Simulation summary

LaCuF$_{5}$ (space group #15) by r2SCAN+U -> formation energy relative to the convex hull 101 meV atom⁻¹, mass per unit volume 4.37 g/cm³
La$_{12}$ZnAl$_{3}$ (space group #123) by r²SCAN -> minimum La–La interatomic distance 3.48 angstrom, La–Al nearest-neighbor distance 3.50 angstrom, La–Zn nearest-neighbor distance 3.51 angstrom
ZrPd$_{5}$Pt$_{6}$ (space group #71) by r²SCAN -> unscreened Drude plasma energy 4.14 eV, lowest principal unscreened plasma frequency 3.95 eV, quasi-static Q$_{LSPR}$ (−ε$_{1}$/ε$_{2}$) at 633 nm 0.49, solar absorptance of an opaque sample 29 %, T$_{vis}$ of a 10 nm film 19 %, width of the hyperbolic frequency range 0.00 eV
MgGaAlO$_{4}$ (space group #91) by r²SCAN -> Ga quadrupolar coupling constant C$_{Q}$ (absolute value) 11.3 MHz, highest-frequency Ga NQR line 5.67 MHz, aluminum electric field gradient (V$_{zz}$) -0.69 ×10²¹ V/m², EFG asymmetry parameter η at the Al site 0.05, Al quadrupolar coupling constant C$_{Q}$ (absolute value) 2.44 MHz, highest-frequency Al NQR line 0.732 MHz
Sc$_{4}$PtGe$_{3}$ (space group #25) by r²SCAN -> ε$_{2}$ at 3 eV excluding the intraband (Drude) term 12, ε$_{2}$ at 5 eV excluding the intraband (Drude) term 9.8
MgIn$_{2}$VF$_{6}$ (space group #225) by r2SCAN+U -> shear modulus G 30.4 GPa, Young modulus 80.7 GPa, Poisson ratio 0.33, mass per unit volume 4.95 g/cm³, bulk modulus of elasticity 79.0 GPa, universal anisotropy 0.49
RaHfS$_{3}$ (space group #221) by r2SCAN+rVV10 -> m$_{e}$* 0.29 m_e
η-Ti$_{3}$Cu$_{3}$O by r²SCAN -> mean Bader basin volume V$_{Bader}$ of Ti 10.9 Å^3, mean Bader basin volume V$_{Bader}$ of Cu 14.9 Å^3, mean Bader basin volume V$_{Bader}$ of O 9.7 Å^3
Y$_{2}$PdAl (space group #123) by r²SCAN -> reflectance at a wavelength of 450 nm 40 %, reflectance at a wavelength of 550 nm 47 %, reflectance at a wavelength of 633 nm 49 %, reflectance at a wavelength of 650 nm 49 %
TaNiZn (space group #189) by r²SCAN -> ΔH$_{f}$ -0.19 eV per atom
Rb$_{3}$Cd$_{2}$Br$_{3}$Cl$_{4}$ (space group #71) by r2SCAN+rVV10 shifted to the HSE06 gap -> n$_{a}$(589 nm) 1.77, n$_{b}$(589 nm) 1.81, n$_{c}$(589 nm) 1.80
La$_{3}$Cu$_{3}$Al$_{8}$ (space group #71) by r²SCAN -> ε$_{2}$ at 0.5 eV excluding the intraband (Drude) term 49, ε$_{2}$ at 0.75 eV excluding the intraband (Drude) term 43, ε$_{2}$ at 1 eV excluding the intraband (Drude) term 34, ε$_{2}$ at 1.25 eV excluding the intraband (Drude) term 33, ε$_{2}$ at 1.5 eV excluding the intraband (Drude) term 29, ε$_{2}$ at 2 eV excluding the intraband (Drude) term 28